{"formula": "reaction Rh(EtCp)(CO)* → Rh(EtCp)* + CO* on Rh(111)", "xc": "rev-vdW-DF2", "TS Rh···C distance (bond cleavage) [angstrom]": 2.71, "modulus of the imaginary harmonic frequency of the transition structure on a rigid slab [cm⁻¹]": 51, "total net Bader charge of the adsorbed species in the TS geometry [e]": 0.15, "zero-point vibrational energy correction to the forward reaction barrier [eV]": -0.01}